Simulation summary

Formula  Space group  Case  Functional  Surface formation energy [J/m^2]
(010)-oriented LaPt surface  Cmcm, orthorhombic  -  DFT-r2SCAN  0.84
WAs2  C2/m  (20-1) surface  DFT-r2SCAN  0.57
(100)-oriented BaAuSn3 surface  I4mm, tetragonal  -  DFT-PBE  0.45
Ti2Cd  I4/mmm  (001) surface  DFT-PBE  1.37
CaRu2B2  Fddd  (101) surface  DFT-r2SCAN  1.54
(10-12)-oriented TiMoN2 surface  P63/mmc, hexagonal  -  DFT-r2SCAN  1.15
(101)-oriented BaLu2NiO5 surface  P4/mbm, tetragonal  no spin  DFT-r2SCAN  1.38
MgI  P-3m1  (01-12) surface  r2SCAN+rVV10  0.19